Calculated properties

According to r²SCAN, Ba2Ag2AsSb (P-6m2) has an enthalpy of formation of -0.9 eV per atom.